{"compound": "bare W(100)", "system": "one impact of a neutral 8 eV He atom, incident along the normal, on a line that passes 1.87 Å from W at the top and 0.60 Å from W 1.5 Å below the top, slab at 0 K, depths below the host's highest atom, negative above it", "method": "r²SCAN molecular dynamics", "remark": "one trajectory, not a mean", "instantaneous slab kinetic energy (t = 21.7 fs) [eV]": 0.13, "instantaneous slab kinetic energy (t = 27.3 fs) [eV]": 0.37, "instantaneous slab kinetic energy (t = 37.7 fs) [eV]": 0.53, "instantaneous slab kinetic energy (t = 45.8 fs) [eV]": 0.47, "instantaneous slab kinetic energy (t = 49.5 fs) [eV]": 0.42, "instantaneous slab kinetic energy (t = 56.5 fs) [eV]": 0.30}
{"compound": "amorphous indium zinc oxide with an atomic In:Zn ratio of 1:5", "system": "In atom (bonded to 5 O; to 6 O without the defect; 2.35 Å from the defect) at an O vacancy (charge +2; the missing O was bonded to 3 In and 1 Zn; nearest metals In at 2.3 Å, In at 2.4 Å, In at 2.7 Å, Zn at 2.8 Å and Zn at 3.2 Å)", "method": "DFT (r2SCAN)", "remark": "such values missed their lab check, which had only other elements; a learned potential made the glass", "QCC C_Q for In-115 [MHz]": -236, "EFG asymmetry parameter η": 0.47}
{"compound": "GaSb", "system": "V_Sb-H_i complex, charge +2, C3v symmetry, local vibrational mode: the highest of 2, mainly a stretch of Ga-H", "method": "DFT (r2SCAN)", "v = 0 → 1 transition wavenumber in this mode's one-dimensional anharmonic potential [cm^-1]": 1654, "anharmonic wavenumber of the first overtone [cm^-1]": 3218, "anharmonic fundamental ν01 after H → D isotopic substitution [cm^-1]": 1196, "anharmonic isotopic frequency ratio ν_H/νD": 1.383, "(ν_anh − ν_harm)/ν_harm [%]": -5.0}
{"compound": "AlN", "system": "Mg_Al-Mg_Al complex, charge 0, spin 1, about Cs symmetry, nucleus: Al with 4 N at 1.89 to 1.90 Å, 5.76 Å from the atom with the most spin", "method": "DD-PBE0 on HSE06 geometries", "quadrupole coupling constant CQ(²⁷Al) [MHz]": 1.15, "spin-up minus spin-down electron count in the atom's Voronoi cell [electrons]": -0.004}
{"compound": "gas-phase dissociation of rearranged Co(SiH3)(CO)3⁺ into Co(CO)3⁺ + SiH3", "method": "ωB97M-V//ωB97X-D3(BJ)", "remark": "not checked against measurements; unsure, as CCSD(T) disagrees; the double hybrid and the other functionals disagree", "dissociation energy D_0 [eV]": 1.72}
{"compound": "fluorinated m-HfO2(-111) at a coverage of 18.3 F atoms nm⁻²", "system": "O atom (bonded to C; one of 5 alike) of intact adsorbed W(CO)6, coverage 0.76 per nm²", "method": "PBEsol ΔSCF on r²SCAN+rVV10 geometries", "remark": "its lab check passed, but had no case like this; the surface is metastable, as it has a lower form; a bond of the surface opens", "binding energy Eb of the oxygen 1s level with respect to the vacuum level of the surface without adsorbates (calibrated to one measured line) [eV]": 539.58, "ΔBE(O 1s) vs. the substrate peak [eV]": 1.75}
{"compound": "amorphous indium zinc oxide with an atomic In:Zn ratio of 2:1", "system": "O atom (bonded to 2 In and 2 Zn; 2.98 Å from the defect) at interstitial H (charge -1; as a hydroxyl; nearest metals Zn at 2.4 Å, In at 2.5 Å, Zn at 2.8 Å, Zn at 2.8 Å and Zn at 2.9 Å)", "method": "DFT (r2SCAN)", "remark": "not checked against measurements; a learned potential made the glass; it may ionize in a larger cell; metals trap two of the electrons, and in HSE06 such forms are almost never as stable as charge +1; includes a lasting rearrangement of the glass; without the cell's charged background, about 0.2 eV higher per unit of positive charge; with the core hole its sign may differ", "O 1s binding energy shift without final-state effects, relative to the O average in the defect-free film [eV]": -0.21, "defect-induced initial-state shift in the O 1s binding energy of the same atom [eV]": -0.15}
{"compound": "SiH(SiH3)2-H + H2O2 reaction (aqueous Si-H oxidation, cluster model of Si)", "system": "4 further explicit waters, etchant at 1 mol/L, multistep oxidation", "method": "PBE0-D3(BJ)/SMD//B3LYP-D4", "remark": "this method missed its lab check", "G(reactant complex) − G(separated reactants) at 25 °C [kJ mol⁻¹]": 26.2, "Gibbs free energy change for forming the intermediate adduct from the separated reactants at 25 °C [kJ mol⁻¹]": 104.6, "Gibbs free energy of TS2 (H–O bond formation, Si–H and O–O bond cleavage) relative to the separated reactants at 25 °C [kJ mol⁻¹]": 129.6, "product-complex free energy at 25 °C, referenced to the free reactants [kJ mol⁻¹]": -383.2}
{"compound": "stibnite Sb2S3", "space_group": "Pnma, No. 62", "system": "Cr_Sb center, on the 4c site with 5 S neighbours at a mean 2.70 Å", "method": "r²SCAN+rVV10 with HSE06 band edges", "remark": "such peaks were too low in GaN; this method missed its lab check on levels", "emission peak energy for radiative hole capture in charge state -1 [eV]": 0.87}
{"compound": "the aqueous cleavage of the In-O bond of InF2(H2O)-OIn(OH)2(H2O) (a cluster model of In2O3) by HF2⁻", "system": "3 further explicit waters, etchant at 1 mol/L, a path on which the metal first binds the new group", "method": "PBE0-D3(BJ)/SMD//B3LYP-D4", "remark": "this method missed its lab check; in ωB97M-V/SMD it lies below a neighboring minimum, so is no barrier from that side; includes the metal's uptake of water; the metal may hold too few waters; forms with a further bridge, which can be much lower, were left out", "ΔG‡ of TS3 (step with 2 H transfers) with respect to the separated reactants at 25 °C [kJ mol⁻¹]": -42.7}
{"compound": "bare Co(0001) slab", "system": "C atom (bonded to 3 H and Al) of intact adsorbed AlMe2Cl, coverage 1.19 per nm²", "method": "PBEsol ΔSCF on r²SCAN+rVV10 geometries", "remark": "its lab check passed, but had no case like this; partly dissociated, with a bond stretched by over 18%; at best metastable, as a reacted form is lower; the hole is probably overscreened in this small cell", "EB(C 1s) (EF = 0, calibrated to one experimental line) [eV]": 283.59}
{"compound": "the reaction CH3CH2OH* → CH3CHOH* + H* on Ru(0001) precovered with 2.9 tmm per nm²", "system": "1.02 nm² cell, tmm: trimethylenemethane", "method": "rev-vdW-DF2", "remark": "this method missed its lab check on clean surfaces' barriers; it binds differently on the clean surface", "difference in gas-referenced transition-state energy between the covered and clean surfaces (covered − clean) [eV]": 1.20}
{"compound": "amorphous Al2O3 on amorphous InGa3Zn2O8", "system": "added S atom (bonded to 3 O at 1.50 to 1.60 Å; 0.3 Å into the amorphous InGa3Zn2O8 from the interface) at an O vacancy with added S (charge +6; 0.3 Å into the amorphous InGa3Zn2O8 from the interface) in a stack", "method": "HSE06 ΔSCF", "remark": "atoms' shifts narrowly missed their lab check; one small model of the interface; includes a wider rearrangement of the stack; an unsure alignment; atoms move off their sites; the passivant doesn't stay bonded at the defect", "S 2p3/2 peak position (binding energy, amorphous InGa3Zn2O8 VBM at zero, calibrated to one experimental peak) [eV]": 165.74}
{"compound": "InP", "system": "Ge_P center, net spin 1 μB at charge 0 and 0 μB at charge -1", "method": "HISS", "remark": "from an extrapolated curve; such values missed their lab check", "relaxation energy in charge state 0, from the equilibrium geometry of charge state -1 [eV]": 0.21, "HR factor, q = 0, starting at the q = -1 geometry": 13}
{"compound": "perovskite-type BaTiO3 co-doped on the Ba sublattice with 1 Bi and 1 Na per 8 formula units", "system": "lowest arrangement found, stress-free, space group Cm, pseudocubic axes a ≤ b ≤ c, single domain at 0 K and fixed strain", "method": "DFT (PBEsol)", "remark": "the same calculation in r2SCAN+rVV10 missed its lab check; functionals give different space groups; seems to include a switch that may be irreversible; the cell is polar, so this may be a frozen ferroelectric's response", "differential permittivity along b averaged over fields from −1 to +1 MV/cm": 143, "induced polarisation along the b axis at 1 MV/cm, in the stiffer sense [μC cm⁻²]": 9.93, "energy-storage density W at E = 1 MV/cm (E ∥ b, stiffer polarity) [J/cm³]": 3.98, "induced dipole moment per unit volume at 1 MV/cm along the dielectrically softer sense of b [μC cm⁻²]": 15.22, "energy-storage density W at E = 1 MV/cm (E ∥ b, softer polarity) [J/cm³]": 4.25}
{"compound": "third transition state in the aqueous cleavage of the Sn-O bond of SnF3-OSi(OH)3 (a cluster model of a silicate of Sn) by H3PO4", "system": "3 further explicit waters, etchant at 1 mol/L, a path on which the metal first binds the new group; at this point: Sn-O breaks", "method": "ωB97M-V/SMD//B3LYP-D4", "Sn-O Wiberg bond order (bond to the leaving group)": 0.12, "IAO-derived charge of the tin center [e]": 2.09, "IAO partial charge of the leaving oxygen atom [e]": -0.87}
{"compound": "HfN", "space_group": "Fm-3m, No. 225", "system": "vacancy-mediated migration of Os, on Hf's site, paired with a vacancy of Hf, rich limits set by the pure elements or spontaneous vacancies, ignoring other compounds", "method": "PBEsol on r²SCAN geometries", "remark": "the same calculation in r2SCAN missed its lab check; diffusion in real samples may be far faster", "Hf-rich activation energy for diffusion via equilibrium vacancies [eV]": 4.55, "N-rich activation energy for diffusion via equilibrium vacancies [eV]": 2.65}
{"compound": "an extra Ni atom in amorphous SiOₓ with x = 1.75", "system": "charge 0, mean over cells' lowest sites", "method": "DFT (r2SCAN)", "remark": "not checked against measurements; the glass is a bond-switching model", "E_sol vs. bulk Ni [eV]": 2.11, "E_sol (ref. free Ni atom) [eV]": -2.48}
{"compound": "quartz-type GeO2", "system": "Al_Ge-H_i complex, charge +1, spin 1/2, about C1 symmetry, nucleus: H with 1 O at 0.99 Å, part of the defect, 3.78 Å from the atom with the most spin", "method": "hybrid DFT (HSE06)", "remark": "HSE06, which gave the structure, may spread the hole too far", "¹H isotropic hyperfine coupling constant [MHz]": -0.25, "¹H dipolar hyperfine coupling T (A∥ = a_iso + 2T) [MHz]": 1.16, "spin-up minus spin-down electron count in the atom's Voronoi cell [electrons]": 0.000}
{"compound": "bare Mo(110) slab", "system": "F atom (bonded to C, and to Mo of the surface; one of 2 alike) of intact adsorbed CF3, coverage 0.89 per nm²", "method": "r²SCAN on r²SCAN+rVV10 geometries", "ground-state q_Bader(F) [e]": -0.67, "final-state partial charge on F from Bader analysis, including the charge of the core hole [e]": -0.01, "adsorbate Bader electron gain in the core-hole state (overstates charge transfer)": 0.44}
{"compound": "H elimination from adsorbed SiH3N(CH3)2 to adsorbed SiH2N(CH3)2 on Si-terminated RhSi(011) (MnP-type, lattice axes b < a < c) carrying 10.1 F/nm²", "system": "1.58 nm² cell", "method": "r²SCAN+rVV10//rev-vdW-DF2", "remark": "the same calculation in rev-vdW-DF2 missed its lab check on clean surfaces' barriers; the layer has a lower arrangement that the search missed; the surface itself rearranges; counts from the reactant's rearranged layer; may include a further rebuilding of the surface; it binds differently on the clean surface", "difference in gas-referenced transition-state energy between the covered and clean surfaces (covered − clean) [eV]": 1.08}
{"compound": "gas-phase dissociation Mn(OH)(acac)⁻ → Mn(OH) + acac⁻", "system": "acac: acetylacetonato", "method": "ωB97M-V//ωB97X-D3(BJ)", "remark": "not checked against measurements; spin-contaminated", "dissociation energy D_0 [eV]": 2.17}
{"compound": "ZnGaInO4", "space_group": "P2/m, No. 10", "system": "Al_Ga-O_i complex, with its cations ordered, net spin 1 μB at charge +1 and 0 μB at charge 0", "method": "DD-r²SCAN", "(1+/0) charge transition level above the VBM [eV]": 1.27, "(1+/0) charge transition level below the CBM [eV]": 2.82}
{"compound": "amorphous In-Zn oxide (In:Zn = 1:2)", "system": "O atom (neighbours Zn at 1.98 Å (which has 4 O), Zn at 2.05 Å (4 O), Zn at 2.09 Å (5 O), In at 2.33 Å (5 O)), defect-free, quenched sample 5, 1 eV broadening, energy scale calibrated to ZnO's measured peak", "method": "r²SCAN with a full core hole", "remark": "such values missed their lab check; a learned potential made the glass", "onset energy of the oxygen K-edge NEXAFS spectrum at the 0.25 Mb level [eV]": 531.43, "O K-edge XAS centroid (528–548 eV) [eV]": 538.19, "energy of the 1st of 2 peaks in the oxygen K-edge X-ray absorption spectrum [eV]": 533.0, "hν at the 2nd of 2 O K-edge absorption maxima [eV]": 538.0}